The deformation-type intrinsic stacking fault (I2) on (0001) in CdS (space group P6₃mc, hexagonal) (ε_∥ = −2% (biaxial, in-plane, tension positive)) was studied in HSE06 on r2SCAN geometries (remark: not checked against measurements), where its fault energy equals 8.2 mJ/m².
Within RPBE on r2SCAN geometries, the (111) intrinsic stacking fault in Rh (space group Fm3̄m, cubic) (3% compressive strain normal to the plane, including the work done against the constant normal stress) (remark: not checked against measurements) is found to have a fault energy of 181 mJ/m².
Within HSE06 on r2SCAN geometries, the I2 stacking fault on (0001) in a random wurtzite Zn0.833Mg0.167O alloy (segregation-free) (remark: the same calculation in r2SCAN missed its lab check) is found to have a fault energy of 100 mJ/m².
The inclusion of four hexagonally stacked layers on (111) in SiC (space group F-43m) (both faces together) was studied in LDA on r2SCAN geometries (remark: not checked against measurements), where its fault energy equals 22.8 mJ/m².